Calculated properties

- amorphous mixed oxide of indium, gallium and zinc in the atomic proportions 2:1:3, 36 Zn atoms, defect-free, quenched sample 2: r2SCAN (remark: such values missed their lab check; a learned potential made the glass) site-averaged absolute value of C_Q for ⁶⁷Zn (all Zn sites) 19.4 MHz, average magnitude of C_Q(⁶⁷Zn) for the 26 Zn atoms bonded to 4 O 19.6 MHz, average magnitude of C_Q(⁶⁷Zn) for the 9 Zn atoms bonded to 5 O 19.0 MHz
- amorphous In-Ga-Zn oxide (In:Ga:Zn = 2:1:2), 28 Zn atoms, defect-free, quenched sample 3: LAK on r²SCAN geometries (remark: such values missed their lab check; a learned potential made the glass) site-averaged absolute value of C_Q for ⁶⁷Zn (all Zn sites) 19.8 MHz, average magnitude of C_Q(⁶⁷Zn) for the 19 Zn atoms bonded to 4 O 20.6 MHz, average magnitude of C_Q(⁶⁷Zn) for the 8 Zn atoms bonded to 5 O 18.7 MHz
- amorphous mixed oxide of indium, gallium and zinc in the atomic proportions 1:1:2, 36 Zn atoms, defect-free, quenched sample 3: LAK on r²SCAN geometries (remark: such values missed their lab check; a learned potential made the glass) site-averaged absolute value of C_Q for ⁶⁷Zn (all Zn sites) 20.5 MHz, average magnitude of C_Q(⁶⁷Zn) for the 28 Zn atoms bonded to 4 O 20.8 MHz, average magnitude of C_Q(⁶⁷Zn) for the 7 Zn atoms bonded to 5 O 20.5 MHz
- amorphous In-Ga-Zn oxide (In:Ga:Zn = 1:2:1), 18 Zn atoms, defect-free, quenched sample 1: r2SCAN (remark: such values missed their lab check; a learned potential made the glass) site-averaged absolute value of C_Q for ⁶⁷Zn (all Zn sites) 25.1 MHz, average magnitude of C_Q(⁶⁷Zn) for the 12 Zn atoms bonded to 4 O 25.9 MHz, average magnitude of C_Q(⁶⁷Zn) for the 6 Zn atoms bonded to 5 O 23.5 MHz